First-principles data

According to DFT (r2SCAN), ZrS2 (space group I41/amd) has a relative energy E_rel (reference: P42/nmc structure) of -128.4 meV atom⁻¹.
According to DFT (PBEsol), MoAg (space group Cmmm, No. 65) has a length of lattice vector a of 3.701 Å, a b of 3.759 Å, a cell parameter along the c axis of 4.514 Å, a density ρ of 10.78 g/cm³, a ⟨dNN⟩ of 2.638 Å and a minimum first-shell distance around Ag of 2.638 Å.
According to DFT (PBEsol), Sr2RuSnO6 (space group I4/m, No. 87) ((001) in-plane biaxial strain of +1.6%) has a length of lattice vector a of 5.676 Å, a cell parameter along the c axis of 8.030 Å, a density ρ of 6.303 g/cm³, a ⟨dNN⟩ of 2.115 Å, a minimum first-shell distance around Sn of 2.058 Å and a distance from tin to the furthest atom in its first coordination sphere of 2.075 Å.
At the SevenNet-0 (machine-learned potential) level, HfTaGe2Si2 (space group C2) (remark: without LO-TO splitting) shows a highest Γ-point phonon frequency of 280 1/cm.